Calculated properties

wurtzite GaN (P63mc), Li on Ga's site next to interstitial Be, charge +1, spin 1/2, about Cs symmetry, nucleus: Ga with 4 N at 1.94 to 1.95 Å, 4.73 Å from the atom with the most spin, mean of 2 alike
functional: r2SCAN on HSE06 geometries
⁶⁹Ga nuclear quadrupole coupling eQV_zz/h: -3.00 MHz
spin-up minus spin-down electron count in the atom's Voronoi cell: 0.002 electrons